| Compound | Space group | Case | Method | Remark | Result |
|---|---|---|---|---|---|
| m-zirconium(IV) oxide | - | Y_Zr, charge 0, spin 1/2, about C1 symmetry, nucleus: Zr with 7 O at 2.05 to 2.25 Å, 2.17 Å from the atom with the most spin | PBEsol on HSE06 geometries | a lower, rearranged state exists | quadrupole coupling eQVzz/h of ⁹¹Zr 13.3 MHz; net spin on the atom (in its Voronoi cell) -0.011 electrons |
| HfZrO4 | Pc | W on Hf's site next to a vacancy of Zr, polar orthorhombic phase, Hf and Zr in alternate (001) planes, charge -3, spin 1/2, about C1 symmetry, nucleus: Zr with 7 O at 2.04 to 2.25 Å, 3.47 Å from the atom with the most spin | r²SCAN on HSE06 geometries | not checked against measurements | quadrupole coupling eQVzz/h of ⁹¹Zr 17.1 MHz |